First-principles data

[the RPA on a second structure type (on r2SCAN's orbitals)] SrH2 (Fm-3m): random phase approximation (RPA) energy difference, rutile type minus this structure = 116 meV atom⁻¹, absolute value of the energy difference ΔE with respect to the rutile-type polymorph in the random-phase approximation = 116 meV atom⁻¹
[the RPA on a second structure type (on r2SCAN's orbitals)] Cd₂Zn (#225): random phase approximation (RPA) energy difference, rutile type minus this structure = 206 meV atom⁻¹, absolute value of the energy difference ΔE with respect to the rutile-type polymorph in the random-phase approximation = 206 meV atom⁻¹
[the RPA on a second structure type (on r2SCAN's orbitals)] fluorite-type scandium dihydride (#225): random phase approximation (RPA) energy difference, rutile type minus this structure = 263 meV atom⁻¹, absolute value of the energy difference ΔE with respect to the rutile-type polymorph in the random-phase approximation = 263 meV atom⁻¹